First-principles data

## o-hafnium dioxide in Pca2₁, no. 29, C_O-La_Hf associate, charge 0, spin 1/2, on the O site with 4 Hf at a mean 2.18 Å, about C1 symmetry, nucleus: O with 1 C at 1.41 Å and 3 Hf at 2.27 to 2.32 Å, 1.41 Å from the atom with the most spin
HSE results
remark: the electron may be partly the host's own
isotropic ¹⁷O hyperfine coupling a: -15.0 MHz
axial ¹⁷O hyperfine coupling b (A∥ = a + 2b): -22.4 MHz
quadrupole coupling eQVzz/h of ¹⁷O: -7.35 MHz
field-gradient asymmetry η: 0.41
net spin on the atom (in its Voronoi cell): 0.130 electrons
net s spin on the atom (in its PAW sphere): 0.002 electrons

## m-zirconium oxide, Al_Zr-Hf_Zr associate, charge 0, spin 1/2, about C1 symmetry, nucleus: O with 3 Zr at 2.03 to 2.18 Å, 2.97 Å from the atom with the most spin
r²SCAN on HSE06 geometries results
remark: a lower, rearranged state exists; in a test radical the isotropic part was over 25% off the all-electron value
isotropic ¹⁷O hyperfine coupling a: -4.67 MHz
axial ¹⁷O hyperfine coupling b (A∥ = a + 2b): -4.70 MHz

## cubic yttrium(III) oxide, Si_Y, charge +2, spin 1/2, on the Y site with 6 O at a mean 2.28 Å, about C1 symmetry, nucleus: O with 1 Si at 1.68 Å and 3 Y at 2.53 to 2.79 Å, 2.92 Å from the atom with the most spin
r²SCAN on HSE06 geometries results
remark: in a test radical the isotropic part was over 25% off the all-electron value
isotropic ¹⁷O hyperfine coupling a: -4.28 MHz
axial ¹⁷O hyperfine coupling b (A∥ = a + 2b): -6.35 MHz

## α-Al2O3 in R-3c, Ga on Al's site next to Zn on Al's site, charge 0, spin 1/2, about C1 symmetry, nucleus: O with 3 Al at 1.88 to 2.02 Å, with the most spin
DD-PBE0 on HSE06 geometries results
remark: HSE06, which gave the structure, may spread the hole too far
isotropic ¹⁷O hyperfine coupling a: -51.6 MHz
axial ¹⁷O hyperfine coupling b (A∥ = a + 2b): -111 MHz
quadrupole coupling eQVzz/h of ¹⁷O: -12.4 MHz
net spin on the atom (in its Voronoi cell): 0.696 electrons

## HfZrO4 in Pc, Al on Hf's site next to interstitial H, polar orthorhombic phase, Hf and Zr in alternate (001) planes, charge +1, spin 1/2, about C1 symmetry, nucleus: O with 1 Hf at 2.13 Å, 1 Al at 2.14 Å and 1 Zr at 2.28 Å, with the most spin
DD-PBE0 on HSE06 geometries results
remark: a lower, rearranged state exists
isotropic ¹⁷O hyperfine coupling a: -43.9 MHz
axial ¹⁷O hyperfine coupling b (A∥ = a + 2b): -120 MHz
quadrupole coupling eQVzz/h of ¹⁷O: -13.2 MHz
net spin on the atom (in its Voronoi cell): 0.790 electrons